* Al<sub>2</sub>AgCuSTe<sub>3</sub> (#1): rMS-RPBEl (remark: doubtful: it includes the strain energy of another functional's geometry) mixing enthalpy with respect to C2 Cu<sub>2</sub>Al<sub>2</sub>STe<sub>3</sub> and C2 Ag<sub>2</sub>Al<sub>2</sub>STe<sub>3</sub> 7.360 meV per atom